First-principles data

Crystal & Symmetry & System & Functional & Result \\
\hline
orthorhombic Cs$_3$AuGe$_4$ & Pmmn & - & LDA & calculated lowest direct band-gap energy E$_{dir}$ 0.985 eV \\
monoclinic LiHSe & Cc & - & HSE06 & calculated lowest direct band-gap energy E$_{dir}$ 3.822 eV; median ħω of optical transitions 8.014 eV \\
triclinic C$_{16}$H$_{10}$ZnN$_4$O$_2$ & P-1 & uniaxial strain ε = +2.4% along [100] & HSE06+D3 & calculated lowest direct band-gap energy E$_{dir}$ 3.570 eV; E$_{strain}$ -0.054 meV/atom; uniaxial stress (tension positive) 0.048 GPa \\
trigonal In$_2$Al$_4$As$_5$Sb & P3m1 & (0001)-plane biaxial strain: +1%, cell clamped out of plane & r2SCAN0 & calculated lowest direct band-gap energy E$_{dir}$ 2.021 eV \\
Cs2AgBiCl6 double perovskite & Fm-3m & - & evGW0@r2SCAN & calculated lowest direct band-gap energy E$_{dir}$ 4.588 eV \\
orthorhombic Pb$_2$SnS$_3$ & Pmmn & - & HSE06 & calculated lowest direct band-gap energy E$_{dir}$ 1.196 eV \\
SrHSeBr & P63mc & - & revTPSS & calculated lowest direct band-gap energy E$_{dir}$ 3.598 eV \\
monoclinic PbRuO$_3$ & P2$_1$/m & at p = 4 GPa & HSE06+D3 & calculated lowest direct band-gap energy E$_{dir}$ 1.116 eV; harmonic average of the effective mass of holes over crystal directions 0.614 mₑ \\